Computed values

With SevenNet-l3i5 (machine-learned potential), we obtain for CrIr₅ (P6̄2m) a volume of 14.1 Å³ per atom.
Calculations on a SrPdSb(112̄0) slab (P6̄m2) (9.1 Å thick) with DFT-HSE06 yield a density of states within about 0.2 eV of the Fermi level of 0.566 states/eV per atom.
Calculations on HfZrSn2S8 (C2/m) with mBJ yield a calculated band gap of 1.18 eV.
With PBEsol+DMFT, we obtain for Ba₃Ti₂MnO₉ (P3̄m1) a largest lasting moment of a d shell in the paramagnet of 2.965 μB and a largest instantaneous moment of a d shell of 3.173 μB.